Computed values

* adsorbed SiH$_2$I on NiSi(111) (mixed Ni/Si termination, Cl precoverage 6.9 nm⁻²), A = 1.16 nm²: rev-vdW-DF2 nearest-neighbor distance from adsorbate Si to surface Si 2.34 angstrom, d(Si_ads–Ni_surf), shortest 2.43 angstrom, d(H_ads–Ni_surf), shortest 1.62 angstrom, longest Si-H bond length in the adsorbate 1.61 angstrom, internal Si-I bond length of the adsorbate 2.46 angstrom
* SiHI2 adsorbed on Si-terminated tetragonal MoSi2(112) precovered with 8.1 Cl per nm², 1.24 nm² cell: rev-vdW-DF2 (remark: the surface itself rearranges; the layer rearranges into a higher form than its reference, and a lower one may exist; the layer has a lower arrangement that the search missed; may include a further rebuilding of the surface) nearest-neighbor distance from adsorbate Si to surface Si 2.40 angstrom, longest I-Si bond length in the adsorbate 2.47 angstrom, internal Si-H bond length of the adsorbate 1.49 angstrom